| Crystal | Symmetry | Method | Result |
|---|---|---|---|
| Ba2 Ni1 Sr8 | P1̄, triclinic | r2SCAN | ρ_calc 2.93 g/cm³ |
| In1 Nb1 O6 Ra2 | Fm3̄m, cubic | r2SCAN | energy above the hull (EAH) 0.0 meV/atom; cohesive energy per atom 5.70 eV per atom; ρ_calc 8.48 g/cm³; formation enthalpy with spin-orbit coupling -2.822 eV per atom |
| Ce1 Cl6 K3 | R3̄, rhombohedral | r²SCAN+U shifted to the HSE06 gap | direct absorption onset at α = 1 μm⁻¹ 6.38 eV; calculated blueshift of the absorption onset from the bandgap 1.50 eV; direct absorption onset at α = 10 μm⁻¹ 7.27 eV; coefficient of direct absorption for 589 nm light 0.00 per μm; ideal solar cell efficiency η (thickness L = 0.5 μm, direct absorption) 0.0 % |
| As2 Hf1 Mn1 | P6̄m2, hexagonal | r2SCAN | ρλ product along the least favorable axis 58.7 ×10⁻¹⁶ Ω m² |